Calculated properties

compound & system & theory & remark & result \\
\hline
a free-standing (001) film of 6 cation layers cut from antipolar orthorhombic (Pbca) ZrO2 & indexed on a 10.1 × 5.3 × 5.1 Å cell, with 2 × (O replaced by 2 F) on each face per 53 Å² cell & r2SCAN+rVV10 & not checked against measurements; the bare film is only metastable & energy change from the bare film (per O replaced by 2 F, taking up HF and giving off H2O, negative if favorable) -3.150 eV; change in ionisation energy from the bare film (from the bulk band edge, mean of both faces) 1.21 eV \\
a free-standing (100) film of 6 cation layers cut from polar orthorhombic (Pca21) Hf0.5Zr0.5O2 & polar axis c, Hf and Zr in alternate planes, with 2 HF taken up on each face per 26 Å² cell & HSE06 on r2SCAN+rVV10 geometries & not checked against measurements; the bare film is only metastable & energy change from the bare film (per HF taken up, negative if favorable) -1.795 eV \\